A substitutionally disordered alloy of CdSe1−xSx (x = 0.257) in F-43m was studied in r²SCAN+rVV10, where its mean separation between nearest-neighbor cadmium and selenium atoms equals 2.64 Å and its mean separation between nearest-neighbor cadmium and sulfur atoms equals 2.54 Å.